Computed values

formula; case; method; remark; (+1/−1) thermodynamic transition level below the conduction band edge [eV]
Cl_O in a-InGaZnO4 (cooling rate 270 K/ps); in place of an O atom that had two Ga neighbors at 1.82 and 1.84 Å and one In neighbor at 2.31 Å; HSE06 (relaxed in HSE06); "a learned potential made the glass; not checked against measurements; one site in one model; may include the glass's own relaxation; includes a lasting rearrangement of the glass"; -0.18